Task: estimate the PET-MAD-S 1.6 (machine-learned potential) result for Ag2CdThTe4 [P2/m].
Answer: shear modulus (Hill average) 13.54 GPa, Young's modulus (Hill average) 36.64 GPa, Poisson's ratio (Hill average) 0.353, longitudinal speed of sound in a polycrystal 2.804 km/s, transverse speed of sound in a polycrystal 1.337 km/s and elastic Debye temperature 145.2 K

Task: estimate the PET-OMAD-S (machine-learned potential) result for Ti2BP [P63/mmc].
Answer: shear modulus (Hill average) 103.4 GPa, Young's modulus (Hill average) 255.2 GPa, elastic constant C11 249.6 GPa, elastic constant C12 93.99 GPa, elastic constant C13 112.7 GPa and elastic constant C33 313.5 GPa

Task: estimate the DFT-PBEsol result for In2GaAl2N5 [Cm].
Answer: shear modulus (Hill average) 84.47 GPa, Young's modulus (Hill average) 217.3 GPa, highest zone-centre vibration of the computed cell 716.7 cm⁻¹, energy of mixing from Ga3Al2N5 and In3Al2N5 in the Imm2 structure 7.584 meV/atom, Poisson's ratio (Hill average) 0.286 and Vickers hardness (empirical estimate) 12.76 GPa

Task: estimate the PET-MAD-S 1.6 (machine-learned potential) result for Ti3TaIn2 [P4/mmm].
Answer: shear modulus (Hill average) 29.27 GPa, Young's modulus (Hill average) 79.93 GPa, elastic constant C11 115.8 GPa, elastic constant C12 106.3 GPa, elastic constant C13 79.04 GPa and elastic constant C33 131.1 GPa